Q: What does hybrid DFT (HSE06) give for V2O3F (Amm2)?
A: The computed band gap is 1.93 eV.

Q: What does hybrid DFT (HSE06) give for KCrUO6(NO3) (P21/c)?
A: The computed band gap is 3.93 eV.

Task: estimate the hybrid DFT (HSE06) result for PrK2I5 (Pnma) (remark: 4f levels left out).
Answer: computed band gap 3.87 eV

Q: What does DFT (r2SCAN) give for Zr6In5Al (Immm)?
A: The computed band gap is 0.00 eV.

Q: What does DFT (r2SCAN) give for AlGa6Y (P4/mmm)?
A: The computed band gap is 0.00 eV.

Q: What does hybrid DFT (HSE06) give for AgRb3Si4 (Pmmn)?
A: The computed band gap is 1.72 eV.

Task: estimate the hybrid DFT (HSE06) result for Rb3USb3Se8 (R-3m).
Answer: computed band gap 1.45 eV

Task: estimate the r2SCAN+U result for CrNiTl2F6 (I4/mmm).
Answer: computed band gap 1.08 eV

Task: estimate the hybrid DFT (HSE06) result for Cr4MgS8 (R3m).
Answer: computed band gap 0.00 eV

Q: What does hybrid DFT (HSE06) give for HgLiPO4 (I-4)?
A: The computed band gap is 3.69 eV.

Task: estimate the hybrid DFT (HSE06) result for potassium zirconium fluoride (Cmcm).
Answer: computed band gap 8.23 eV

Task: estimate the hybrid DFT (HSE06) result for Na2PaBr6 (P42/mnm).
Answer: computed band gap 3.38 eV